When trigonal GaAlAsSb (P3m1) is calculated with r2SCAN+D4, the volume is 25.6 Å³ per atom.

When rhombohedral CaMnF6 (R-3) (+1.5% biaxial strain in the (0001) plane) is calculated with SevenNet-l3i5 (machine-learned potential), the energy relative to the unstrained cell is 0.027 meV/atom and the mean in-plane stress, positive in tension is 0.024 GPa.

We ran DFT (PBEsol) on Hf2Pd3Ag (P4mm) and found that its volume is 16.8 Å³ per atom.

We ran r2SCAN meta-GGA on trigonal Li5Ga4 (P-3m1) and found that its density of states within about 0.2 eV of the Fermi level is 0.127 states/eV per atom.

When orthorhombic ZrPtPd2 (Cmcm) is calculated with MACE-MPA-0 (machine-learned potential), the lowest optical phonon at the zone centre (negative if imaginary) is 84.92 cm⁻¹.

We ran r2SCAN meta-GGA on tetragonal SnHg2ZnTe4 (P-4m2) and found that its volume is 35.9 Å³ per atom.

We ran PBEsol+DMFT on tetragonal TiSi2C3 (I-4m2) and found that its largest lasting moment of a d shell in the paramagnet is 0.048 μB and its largest instantaneous moment of a d shell is 1.441 μB.

We ran HISS on CrB-type scandium monosilicide and found that its density of states within about 0.2 eV of the Fermi level is 0.386 states/eV per atom and its mean Fermi velocity is 5.944 10⁵ m/s.

We ran LDA (VWN)+SOC on tetragonal Pt2CdAl (P4/mmm) (on the lattice of Pt2CdZn) and found that its density of states within about 0.2 eV of the Fermi level is 0.365 states/eV per atom and its mean Fermi velocity is 6.162 10⁵ m/s.

We ran r2SCAN meta-GGA on trigonal Sc2YN3 (P-3m1) and found that its elastic constant C33 is 408.5 GPa, its elastic constant C44 is 145.4 GPa, its Poisson's ratio (Hill average) is 0.198, its longitudinal speed of sound in a polycrystal is 8.946 km/s, its transverse speed of sound in a polycrystal is 5.492 km/s and its elastic Debye temperature is 777.2 K.

When tetragonal Ta4ON (I-4m2) (on the lattice of Ta4CN) is calculated with r2SCAN meta-GGA, the resistivity at 300 K is 31.2 μΩ cm.

When LaPdGaSn (R3m) (on the lattice of LaPdGaAl) is calculated with HISS, the theoretical band gap is 0.00 eV.

We ran HSE06 hybrid DFT on monoclinic Ga2S2Se (Cc) (-3% biaxial strain in the (001) plane) (remark: without LO-TO splitting) and found that its top optical phonon is 408 cm⁻¹.

When hexagonal Ba2PtCuSb2 (P-6m2) is calculated with HSE06 hybrid DFT, the bulk modulus is 55 GPa.

We ran PET-OMAD-S (machine-learned potential) on rhombohedral Pb4CdSTe4 (R-3m) (+1.6% biaxial strain in the (0001) plane) and found that its lowest optical phonon at the zone centre (negative if imaginary) is 30.39 cm⁻¹.

When tetragonal PtSe (P42/mmc) is calculated with PET-MAD-S 1.6 (machine-learned potential), the highest zone-centre vibration of the computed cell is 295.0 cm⁻¹.

When Hf3NbCN3 (I4mm) is calculated with DFT (PBEsol), the energy of formation is -1.54 eV per atom.

We ran PET-OMat-S (machine-learned potential) on rhombohedral In5N3As2 (R-3m) and found that its shear modulus (Hill average) is 33.55 GPa, its Young's modulus (Hill average) is 90.18 GPa, its elastic constant C11 is 133.3 GPa, its elastic constant C12 is 90.66 GPa, its elastic constant C13 is 68.47 GPa and its elastic constant C33 is 146.2 GPa.

When hexagonal PdAgC2 (P63/mmc) (on the lattice of PdAgO2) is calculated with r2SCAN meta-GGA, the density of states within about 0.2 eV of the Fermi level is 0.821 states/eV per atom.

We ran DFT (PBEsol) on Be2CdHgS4 (I-4) and found that its energy of formation is -0.74 eV per atom.

We ran r2SCAN meta-GGA on tetragonal GaAlNP (P-4m2) (remark: doubtful) and found that its lowest optical phonon at the zone centre (negative if imaginary) is 102.2 cm⁻¹.

We ran HSE06 hybrid DFT on tetragonal Ti2WIn (P4/mmm) (+2% uniaxial strain along [110]) and found that its density of states within about 0.2 eV of the Fermi level is 0.425 states/eV per atom, its mean Fermi velocity is 4.573 10⁵ m/s, its energy relative to the unstrained cell is 4.674 meV/atom and its uniaxial stress, positive in tension is 4.288 GPa.

We ran PET-OMat-S (machine-learned potential) on orthorhombic Ti4ZnPd (Cmmm) and found that its volume is 16.3 Å³ per atom.

We ran DFT (PBEsol) on orthorhombic CrReFeAl (Pmmm) and found that its mean distance from Re to its 14 nearest neighbours is 2.688 Å.